Calculated properties

Mo₆Nb₂CN₇ (P3m1, #156) was studied in r2SCAN meta-GGA, where its formation enthalpy equals -0.66 eV/atom. Within optB88-vdW, the (10-10) surface of Hf2AlB6 (P6/mmm) (18.5 Å film) is found to have an electron work function of 4.69 eV. Within PET-OMat-S (machine-learned potential), a (112̄0) slab of BiSnAu (P3m1, #156) (8.4 Å film) is found to have a specific surface energy of 0.48 J/m^2. Al₂RhTa (P4/mmm, #123) was studied in WC, where its average DOS within approximately ±0.2 eV of the Fermi level equals 0.330 states/eV per atom. AlB₂ (P6/mmm, #191) was studied in WC, where its average DOS within approximately ±0.2 eV of the Fermi level equals 0.124 states/eV per atom. IrMo₂Nb (Ama2, #40) was studied in r2SCAN+SOC, where its average DOS within approximately ±0.4 eV of the Fermi level equals 0.956 states/eV per atom. Cl_O (site 3 of 3) in Lu₂Ge₂O₇ (C2/m, #12) (1 in 21) was studied in HSE06 hybrid DFT, where its mean shortest interatomic distance from the doping site equals 2.622 Å and its change in average atomic volume equals 2.719 %. Within r2SCAN meta-GGA, Ni_Cu in chalcopyrite AlCuSe₂ (1 in 16) is found to have a net spin magnetization integrated over the cell of 1 μ_B and a largest single-site spin moment (m_max) of 0.877 μ_B. Within AK13, Fe_Zn in ZnO₂ (Pa3̄, #205) (12.5% Fe) is found to have a net spin magnetization integrated over the cell of 4.001 μ_B and a largest single-site spin moment (m_max) of 3.684 μ_B. Within HSE06 hybrid DFT, a (112̄0) slab of CuSrGe (P6̄m2, #187) (6.2 Å film) (remark: doubtful: it includes the strain energy of another functional's geometry) is found to have a specific surface energy of 0.91 J/m^2. Within GGA-PBEsol, a neutral La interstitial in LaSc3Zn4 (P4/mmm) (32-atom cell, from the pure elements) is found to have a ΔEf of 3.18 eV. Within v2-sregTM, a (100) slab of AlCu₂Pt (I4̄m2, #119) (7.5 Å film) is found to have an electron work function of 4.70 eV. Within HISS+SOC, a (001) slab of HfIn₂O₅ (Cmcm, #63) (16.1 Å film) (remark: doubtful: it includes the strain energy of another functional's geometry) is found to have a specific surface energy of 1.19 J/m^2. A (100) slab of ordered PbS₀.₂Te₀.₈ (C2/m, #12) (12.9 Å film) was studied in HSE06 hybrid DFT, where its ionization potential equals 5.26 eV. GaZn₃Y₂La₂ (R3m, #160) was studied in DFT-LDA (remark: doubtful: it includes the strain energy of another functional's geometry), where its E_mix (ref. La₄Zn₃Ga and Y₄Zn₃Ga, both R3̄m) equals 28.86 meV/atom. Within GGA-PBEsol, a (110) slab of IrNb₄Ti₄ (I4/mmm, #139) (13.6 Å film) is found to have an electron work function of 4.79 eV. La4AuAg2Ga (R-3m) was studied in HSE06 hybrid DFT (remark: doubtful: it includes the strain energy of another functional's geometry), where its formation enthalpy equals -0.51 eV/atom. Within sX-LDA, the (010) surface of In5P4Sb (Imm2) (10.6 Å film) is found to have an ionization potential of 4.95 eV. A (101̄1) slab of Ti₂N (P3̄1m, #162) (9.7 Å film) was studied in GGA-PBEsol, where its specific surface energy equals 2.52 J/m^2. Sc2SiTe (R-3m) was studied in PET-MAD-S 1.6 (machine-learned potential), where its formation enthalpy equals -1.08 eV/atom. A (001) slab of CoTeO₃ (Pnma, #62) (7.9 Å film) was studied in HISS (remark: not the ground state), where its magnetic moment equals 0.60 Bohr magnetons per atom. Within GGA-PBEsol, a (010) slab of CoAgF₄ (Cmmm, #65) (10.9 Å film) (remark: not the ground state) is found to have a largest single-site spin moment (m_max) of 2.914 μ_B. Y₆SbP₂Se₃ (P1̄, #2) was studied in r2SCAN meta-GGA, where its lattice parameter along the a axis equals 4.094 Å, its b equals 8.279 Å and its c lattice constant equals 9.207 Å. Within r2SCAN+rVV10, Al₉TaTi₂ (Fmmm, #69) is found to have an average DOS within approximately ±0.4 eV of the Fermi level of 0.330 states/eV per atom.